SevenNet-0 (machine-learned potential) gives Pb₂RuSnO₆ (P4/mmm, No. 123) (remark: without LO-TO splitting) an ω_max(Γ) of 721 cm^-1.